At the PBEsol+DMFT at 600 K with a fixed double counting, paramagnetic level, MgNi$_2$ intermetallic (space group P6$_3$/mmc) (double counting: fixed, kelvin: 600) shows a DMFT-calculated electronic gap of the paramagnet of 0.0 eV, a m*/m$_{DFT}$ from DMFT of 1.6, a linear specific-heat coefficient γ (DMFT, per f.u.) of 10.7 mJ/(mol K²), a maximum single-axis long-lived local moment of the paramagnetic phase from DMFT of 0.1 Bohr magnetons and a largest DMFT instantaneous local moment m$_{inst}$ along the spin quantisation axis of 0.96 Bohr magnetons.